With r2SCAN+rVV10, we obtain for Sr2AgGe in Amm2 an energy released on N2 uptake of 2.60 eV per molecule. Calculations on Zr2Rh3Si4 in Cmce with r2SCAN yield an energy released on N2 uptake of 4.22 eV per molecule and a N2 uptake by weight in the first reaction step of 4.3 %. Calculations on lanthanum bismuthide in Fm-3m with r2SCAN yield an energy released on N2 uptake of 1.46 eV per molecule and a N2 uptake by weight in the first reaction step of 2.0 %. Calculations on MnNiAs in P-62m with r2SCAN yield an energy released on N2 uptake of 1.16 eV per molecule and a N2 uptake by weight in the first reaction step of 3.0 %. With r2SCAN, we obtain for niobium diarsenide in C2/m an energy released on N2 uptake of 1.70 eV per molecule and a N2 uptake by weight in the first reaction step of 5.8 %. Calculations on Zr2Ir3Pt3 in P4mm with r2SCAN yield an energy released on N2 uptake of 1.51 eV per molecule and a N2 uptake by weight in the first reaction step of 1.4 %. Calculations on Ca2CuZnGeAs in P-6m2 with r2SCAN yield an energy released on N2 uptake of 1.89 eV per molecule and a N2 uptake by weight in the first reaction step of 1.2 %.